Computed values

CH<sub>3</sub>-functionalized α-cristobalite SiO<sub>2</sub>(101) with 4.9 Si–CH<sub>3</sub> sites/nm², surface C atom (bonded to 3 H and Si; level with the surface's top heavy atom; one of 4 alike) | r2SCAN+rVV10 | r(C-H) 1.09 Å | r(C-Si) 1.84 Å